DFT results

DD-PBE0 on HSE06 geometries gives Mg on Al's site next to interstitial H in wurtzite AlN (P63mc) (charge +1, spin 1/2, about Cs symmetry, nucleus: Al with 4 N at 1.89 Å, 2.9 Å from the atom with the most spin) (remark: rough, as it's sensitive to the k-mesh; the isotropic part lacks core polarization) a ²⁷Al Fermi contact coupling A_iso of 7.98 MHz and a ²⁷Al anisotropic hyperfine constant b (A∥ = a + 2b) of 0.45 MHz.

HSE06 hybrid DFT predicts that a chromium-for-aluminum substitution in alpha-Al2O3 (R-3c) (charge +1, spin 1, about C1 symmetry, nucleus: Al with 6 O at 1.83 to 2.02 Å, 2.83 Å from the atom with the most spin) (remark: the isotropic part lacks core polarization) has a ²⁷Al Fermi contact coupling A_iso of 3.21 MHz and a ²⁷Al anisotropic hyperfine constant b (A∥ = a + 2b) of 0.93 MHz.